First-principles data

DFT-LDA run on a 3-layer stack of BN in Ab Ba Ab stacking, sites lettered from the bottom, anions in capitals (remark: not checked against measurements) finished: valence band maximum relative to the vacuum above = -6.117 eV, conduction band minimum relative to the vacuum above = -1.952 eV
r²SCAN+rVV10 run on 3R-stacked bilayer WSe₂ (AbA BcB), biaxially strained by -2%, stacking written from the bottom layer up, anion sites capitalized (remark: not checked against measurements) finished: valence band maximum relative to the vacuum above (at K) = -5.265 eV, share of the valence band maximum on layer 1 from the bottom = 0.00 %, share of the valence band maximum on layer 2 from the bottom = 100 %, conduction band minimum relative to the vacuum above (at 0.55 of the way from Γ to K) = -3.726 eV, share of the conduction band minimum on layer 1 from the bottom = 57 %, share of the conduction band minimum on layer 2 from the bottom = 43 %